Ti-doped wurtzite ZnO with Ti on 2.08% of cation sites and charge-compensating vacancies on 2.08% of cation sites, σ = 0, monodomain, single SQS configuration, Zn$_{46}$TiO$_{48}$; PBEsol (remark: not checked against measurements); elastic constant C$_{11}$: 187 GPa; elastic constant C$_{12}$: 113 GPa; elastic constant C$_{13}$: 100 GPa; elastic constant C$_{33}$: 200 GPa; elastic constant C$_{44}$: 34 GPa
polar orthorhombic (space group No. 29) HfO$_{2}$ with Ce on 6.25% of cation sites, the dopants arranged to fill adjacent cation planes normal to c in turn, no applied stress, Hf$_{30}$Ce$_{2}$O$_{64}$ model cell, single-domain crystal, axis convention: 1 the longest axis, 3 parallel to P on the fluorite-referenced branch; r2SCAN+rVV10 (remark: not checked against measurements); elastic constant C$_{11}$: 394 GPa; elastic constant C$_{22}$: 409 GPa; elastic constant C$_{33}$: 393 GPa; elastic constant C$_{23}$: 136 GPa; elastic constant C$_{13}$: 118 GPa; elastic constant C$_{12}$: 157 GPa
wurtzite AlN with 16.7% Mg and 8.33% Ta on the cation sublattice, σ = 0, monodomain, single SQS configuration, Al$_{36}$Mg$_{8}$Ta$_{4}$N$_{48}$; PBEsol (remark: not checked against measurements); elastic constant C$_{11}$: 316 GPa; elastic constant C$_{12}$: 130 GPa; elastic constant C$_{13}$: 111 GPa; elastic constant C$_{33}$: 260 GPa; elastic constant C$_{44}$: 95 GPa
wurtzite-type AlN, coherently strained (0001) film, -1% biaxial, one polarization domain; PBEsol (remark: not checked against measurements); elastic constant C$_{11}$: 396 GPa; elastic constant C$_{12}$: 151 GPa; elastic constant C$_{13}$: 108 GPa; elastic constant C$_{33}$: 383 GPa; elastic constant C$_{44}$: 107 GPa
wurtzite AlN with 8.33% Be and 8.33% Si on the cation sublattice, σ = 0, monodomain, single SQS configuration, Al$_{40}$Be$_{4}$Si$_{4}$N$_{48}$; LDA (remark: not checked against measurements); elastic constant C$_{11}$: 400 GPa; elastic constant C$_{12}$: 142 GPa; elastic constant C$_{13}$: 112 GPa; elastic constant C$_{33}$: 365 GPa; elastic constant C$_{44}$: 118 GPa
wz-AlN with a cation-site Sb concentration of 8.33%, σ = 0, monodomain, single SQS configuration, Al$_{44}$Sb$_{4}$N$_{48}$; r2SCAN (remark: not checked against measurements); elastic constant C$_{11}$: 353 GPa; elastic constant C$_{12}$: 135 GPa; elastic constant C$_{13}$: 97 GPa; elastic constant C$_{33}$: 348 GPa; elastic constant C$_{44}$: 95 GPa
polar Pca2₁ phase of ZrO$_{2}$ with 12.5 cat.% Te, zero stress, single Zr$_{28}$Te$_{4}$O$_{64}$ SQS, single domain, axis 1 ∥ long axis, axis 3 ∥ P (fluorite reference); r2SCAN (remark: not checked against measurements); elastic constant C$_{11}$: 321 GPa; elastic constant C$_{22}$: 325 GPa; elastic constant C$_{33}$: 335 GPa; elastic constant C$_{23}$: 113 GPa; elastic constant C$_{13}$: 100 GPa; elastic constant C$_{12}$: 134 GPa
wurtzite-type AlN doped with zinc on 4.17% of the cation sites and oxygen on 4.17% of the anion sites, σ = 0, monodomain, single SQS configuration, Al$_{46}$Zn$_{2}$N$_{46}$O$_{2}$; r2SCAN (remark: not checked against measurements); elastic constant C$_{11}$: 393 GPa; elastic constant C$_{12}$: 135 GPa; elastic constant C$_{13}$: 105 GPa; elastic constant C$_{33}$: 377 GPa; elastic constant C$_{44}$: 118 GPa
wurtzite AlN with 8.33% Mg and 8.33% Hf on the cation sublattice, (0001) monodomain film, in-plane biaxial strain -2%, a single quasi-random Al$_{40}$Mg$_{4}$Hf$_{4}$N$_{48}$ configuration; r2SCAN (remark: not checked against measurements); elastic constant C$_{11}$: 387 GPa; elastic constant C$_{12}$: 164 GPa; elastic constant C$_{13}$: 118 GPa; elastic constant C$_{33}$: 359 GPa; elastic constant C$_{44}$: 99 GPa
polar orthorhombic (Pca21) HfO2 with Sc on 12.5% of the cation sites and Nb on 12.5% of the cation sites, stress-free, one quasi-random Hf24Sc4Nb4O64 cell, single domain, axis 1 the long one and 3 along the polarization as counted from fluorite; HSE06 (remark: not checked against measurements); elastic constant C$_{11}$: 321 GPa; elastic constant C$_{22}$: 401 GPa; elastic constant C$_{33}$: 397 GPa; elastic constant C$_{23}$: 123 GPa; elastic constant C$_{13}$: 82 GPa; elastic constant C$_{12}$: 117 GPa
wurtzite-type ZnO, coherently strained (0001) film, -3% biaxial, one polarization domain; LDA (remark: not checked against measurements); elastic constant C$_{11}$: 224 GPa; elastic constant C$_{12}$: 149 GPa; elastic constant C$_{13}$: 141 GPa; elastic constant C$_{33}$: 308 GPa; elastic constant C$_{44}$: 32 GPa
wurtzite AlN with 8.33% Be and 8.33% Hf on the cation sublattice, σ = 0, monodomain, single SQS configuration, Al$_{40}$Be$_{4}$Hf$_{4}$N$_{48}$; LDA (remark: not checked against measurements); elastic constant C$_{11}$: 360 GPa; elastic constant C$_{12}$: 145 GPa; elastic constant C$_{13}$: 126 GPa; elastic constant C$_{33}$: 297 GPa; elastic constant C$_{44}$: 107 GPa
wurtzite AlN doped with Sc (33.3% of all cation sites), with the dopants filling adjacent c-planes in sequence, monodomain state, Al$_{32}$Sc$_{16}$N$_{48}$ cell at its equilibrium lattice parameters; r2SCAN; elastic constant C$_{11}$: 312 GPa; elastic constant C$_{12}$: 124 GPa; elastic constant C$_{13}$: 123 GPa; elastic constant C$_{33}$: 271 GPa; elastic constant C$_{44}$: 72 GPa
Hf$_{0.5}$Zr$_{0.5}$O$_{2}$, polar orthorhombic phase (Pca21), (001)-oriented film, ε = +2% (biaxial), one Hf$_{16}$Zr$_{16}$O$_{64}$ special quasirandom structure, monodomain, x1 along the long cell axis, x3 along P referenced to fluorite; r2SCAN (remark: not checked against measurements); elastic constant C$_{11}$: 223 GPa; elastic constant C$_{22}$: 371 GPa; elastic constant C$_{33}$: 359 GPa; elastic constant C$_{23}$: 108 GPa; elastic constant C$_{13}$: 58 GPa; elastic constant C$_{12}$: 64 GPa
polar orthorhombic (Pca21) HfO2 with Al on 12.5% of the cation sites and compensating vacancies on 3.12% of the O sites, with the dopants clustered on neighbouring sites, stress-free, Hf28Al4O62 cell, single domain, axis 1 the long one and 3 along the polarization as counted from fluorite; PBEsol (remark: not checked against measurements); elastic constant C$_{11}$: 306 GPa; elastic constant C$_{22}$: 358 GPa; elastic constant C$_{33}$: 355 GPa; elastic constant C$_{23}$: 121 GPa; elastic constant C$_{13}$: 91 GPa; elastic constant C$_{12}$: 126 GPa
wz-GaN with a cation-site Sc concentration of 41.7%, (0001) monodomain film, in-plane biaxial strain -2%, a single quasi-random Ga$_{28}$Sc$_{20}$N$_{48}$ configuration; LDA (remark: not checked against measurements); elastic constant C$_{11}$: 290 GPa; elastic constant C$_{12}$: 159 GPa; elastic constant C$_{13}$: 141 GPa; elastic constant C$_{33}$: 255 GPa; elastic constant C$_{44}$: 62 GPa
wurtzite AlN with 4.17% Mg and 4.17% Sn on the cation sublattice, σ = 0, monodomain, single SQS configuration, Al$_{44}$Mg$_{2}$Sn$_{2}$N$_{48}$; HSE06 (remark: not checked against measurements); elastic constant C$_{11}$: 388 GPa; elastic constant C$_{12}$: 137 GPa; elastic constant C$_{13}$: 108 GPa; elastic constant C$_{33}$: 362 GPa; elastic constant C$_{44}$: 116 GPa
polar orthorhombic (Pca21) HfO$_{2}$ with Ba on 6.25% of the cation sites and Mo on 6.25% of the cation sites, zero stress, single Hf$_{28}$Ba$_{2}$Mo$_{2}$O$_{64}$ SQS, single domain, axis 1 ∥ long axis, axis 3 ∥ P (fluorite reference); r2SCAN (remark: not checked against measurements); elastic constant C$_{11}$: 192 GPa; elastic constant C$_{22}$: 300 GPa; elastic constant C$_{33}$: 332 GPa; elastic constant C$_{23}$: 105 GPa; elastic constant C$_{13}$: 54 GPa; elastic constant C$_{12}$: 69 GPa
polar orthorhombic (space group No. 29, Pca2_1) Hf$_{0.5}$Zr$_{0.5}$O$_{2}$ containing Nb on 12.5% of cation sites and compensating cation-site vacancies on 3.12% of cation sites, zero stress, single Zr$_{14}$Hf$_{13}$Nb$_{4}$O$_{64}$ SQS, single domain, axis 1 ∥ long axis, axis 3 ∥ P (fluorite reference); PBEsol (remark: not checked against measurements); elastic constant C$_{11}$: 326 GPa; elastic constant C$_{22}$: 336 GPa; elastic constant C$_{33}$: 331 GPa; elastic constant C$_{23}$: 104 GPa; elastic constant C$_{13}$: 89 GPa; elastic constant C$_{12}$: 121 GPa
polar orthorhombic (Pca21) Hf0.5Zr0.5O2 with Y on 12.5% of the cation sites and Ta on 12.5% of the cation sites, stress-free, one quasi-random Hf12Zr12Y4Ta4O64 cell, single domain, axis 1 the long one and 3 along the polarization as counted from fluorite; HSE06 (remark: not checked against measurements); elastic constant C$_{11}$: 313 GPa; elastic constant C$_{22}$: 390 GPa; elastic constant C$_{33}$: 381 GPa; elastic constant C$_{23}$: 125 GPa; elastic constant C$_{13}$: 87 GPa; elastic constant C$_{12}$: 120 GPa
ZrO$_{2}$, polar orthorhombic phase (Pca21), (101) film with ε$_{xx}$ = ε$_{yy}$ = +3% in the film plane, monodomain, index 1 for the long axis, index 3 for the polarization direction relative to fluorite; LDA (remark: not checked against measurements); elastic constant C$_{11}$: 303 GPa; elastic constant C$_{22}$: 383 GPa; elastic constant C$_{33}$: 365 GPa; elastic constant C$_{23}$: 115 GPa; elastic constant C$_{13}$: 87 GPa; elastic constant C$_{12}$: 95 GPa
polar ZrO$_{2}$ (Pca2_1, No. 29) with 12.5% overall cation-site Y occupancy built up by successively filling adjacent cation layers parallel to the bc plane and 3.12% of the O positions left empty to compensate, no applied stress, Zr$_{28}$Y$_{4}$O$_{62}$ model cell, single-domain crystal, axis convention: 1 the longest axis, 3 parallel to P on the fluorite-referenced branch; LDA (remark: not checked against measurements; the polar phase is strongly distorted); elastic constant C$_{11}$: 359 GPa; elastic constant C$_{22}$: 412 GPa; elastic constant C$_{33}$: 392 GPa; elastic constant C$_{23}$: 136 GPa; elastic constant C$_{13}$: 117 GPa; elastic constant C$_{12}$: 138 GPa
wurtzite AlN with 4.17% Mg and 4.17% Ti on the cation sublattice, σ = 0, monodomain, single SQS configuration, Al$_{44}$Mg$_{2}$Ti$_{2}$N$_{48}$; PBEsol (remark: not checked against measurements); elastic constant C$_{11}$: 359 GPa; elastic constant C$_{12}$: 137 GPa; elastic constant C$_{13}$: 111 GPa; elastic constant C$_{33}$: 321 GPa; elastic constant C$_{44}$: 106 GPa
wurtzite-structure ZnO alloyed with Mg at 25% cation-site occupancy, Mg atoms filling entire columns along c, monodomain state, Zn$_{36}$Mg$_{12}$O$_{48}$ cell at its equilibrium lattice parameters; r2SCAN (remark: not checked against measurements); elastic constant C$_{11}$: 207 GPa; elastic constant C$_{12}$: 122 GPa; elastic constant C$_{13}$: 107 GPa; elastic constant C$_{33}$: 204 GPa; elastic constant C$_{44}$: 42 GPa
HfO$_{2}$, polar orthorhombic phase (Pca21), (111) film with ε$_{xx}$ = ε$_{yy}$ = -1% in the film plane, monodomain, index 1 for the long axis, index 3 for the polarization direction relative to fluorite; PBEsol (remark: not checked against measurements); elastic constant C$_{11}$: 421 GPa; elastic constant C$_{22}$: 408 GPa; elastic constant C$_{33}$: 393 GPa; elastic constant C$_{23}$: 138 GPa; elastic constant C$_{13}$: 132 GPa; elastic constant C$_{12}$: 170 GPa
Pca2₁ ZrO$_{2}$ with 6.25% Al on cation sites, compensated by vacancies on 1.56% of O sites, (001)-oriented film, ε = -1% (biaxial), one Zr$_{30}$Al$_{2}$O$_{63}$ special quasirandom structure, monodomain, x1 along the long cell axis, x3 along P referenced to fluorite; LDA (remark: not checked against measurements); elastic constant C$_{11}$: 387 GPa; elastic constant C$_{22}$: 403 GPa; elastic constant C$_{33}$: 415 GPa; elastic constant C$_{23}$: 148 GPa; elastic constant C$_{13}$: 131 GPa; elastic constant C$_{12}$: 171 GPa
polar orthorhombic (Pca21) ZrO2 with Ti on 6.25% of the cation sites, (111) film at +2% biaxial strain, one quasi-random Zr30Ti2O64 cell, single domain, axis 1 the long one and 3 along the polarization as counted from fluorite; LDA (remark: not checked against measurements); elastic constant C$_{11}$: 287 GPa; elastic constant C$_{22}$: 360 GPa; elastic constant C$_{33}$: 359 GPa; elastic constant C$_{23}$: 109 GPa; elastic constant C$_{13}$: 76 GPa; elastic constant C$_{12}$: 99 GPa
Pca2₁ ZrO$_{2}$ with 12.5% La on cation sites, compensated by vacancies on 3.12% of O sites, (001)-oriented film, ε = 0% (biaxial), one Zr$_{28}$La$_{4}$O$_{62}$ special quasirandom structure, monodomain, x1 along the long cell axis, x3 along P referenced to fluorite; PBEsol (remark: not checked against measurements; the polar phase is strongly distorted); elastic constant C$_{11}$: 287 GPa; elastic constant C$_{22}$: 362 GPa; elastic constant C$_{33}$: 352 GPa; elastic constant C$_{23}$: 133 GPa; elastic constant C$_{13}$: 96 GPa; elastic constant C$_{12}$: 118 GPa
wurtzite AlN with 8.33% Mg and 8.33% Zr on the cation sublattice, (0001) monodomain film, in-plane biaxial strain -3%, a single quasi-random Al$_{40}$Mg$_{4}$Zr$_{4}$N$_{48}$ configuration; LDA (remark: not checked against measurements); elastic constant C$_{11}$: 385 GPa; elastic constant C$_{12}$: 181 GPa; elastic constant C$_{13}$: 128 GPa; elastic constant C$_{33}$: 373 GPa; elastic constant C$_{44}$: 83 GPa
Pca2₁ ZrO$_{2}$ with 6.25% Sr on cation sites, compensated by vacancies on 3.12% of O sites, (111)-oriented film, ε = 0% (biaxial), one Zr$_{30}$Sr$_{2}$O$_{62}$ special quasirandom structure, monodomain, x1 along the long cell axis, x3 along P referenced to fluorite; PBEsol (remark: not checked against measurements); elastic constant C$_{11}$: 327 GPa; elastic constant C$_{22}$: 328 GPa; elastic constant C$_{33}$: 332 GPa; elastic constant C$_{23}$: 113 GPa; elastic constant C$_{13}$: 108 GPa; elastic constant C$_{12}$: 133 GPa
wurtzite Al$_{0.67}$Sc$_{0.33}$N with 2.08% Zn and 2.08% Ti on the cation sublattice, σ = 0, monodomain, single SQS configuration, Al$_{30}$Sc$_{16}$TiZnN$_{48}$; LDA (remark: not checked against measurements); elastic constant C$_{11}$: 306 GPa; elastic constant C$_{12}$: 161 GPa; elastic constant C$_{13}$: 142 GPa; elastic constant C$_{33}$: 177 GPa; elastic constant C$_{44}$: 100 GPa
polar orthorhombic (space group No. 29, Pca2_1) ZrO$_{2}$ containing Mo on 6.25% of cation sites and compensating cation-site vacancies on 3.12% of cation sites, zero stress, single Zr$_{29}$Mo$_{2}$O$_{64}$ SQS, single domain, axis 1 ∥ long axis, axis 3 ∥ P (fluorite reference); r2SCAN (remark: not checked against measurements); elastic constant C$_{11}$: 261 GPa; elastic constant C$_{22}$: 319 GPa; elastic constant C$_{33}$: 326 GPa; elastic constant C$_{23}$: 100 GPa; elastic constant C$_{13}$: 70 GPa; elastic constant C$_{12}$: 88 GPa